Simulation summary

Task: estimate the r2SCAN result for an unsupported Ø 0.48 nm nanowire with [110] axial orientation, made of Ta$_{2}$Si (ditantalum silicide) in I4/mcm (10-atom Ta$_{6}$Si$_{4}$ repeat unit, competing spin configuration, largest moment 0.6 μB, sum of moments 1.13 μB) (remark: not checked against measurements; magnetic here, unlike the bulk, perhaps spuriously; another spin state competes).
Answer: specific ballistic conductance G$_{b}$/A along the wire axis at T = 300 K 0.842 ×10¹⁵ S/m²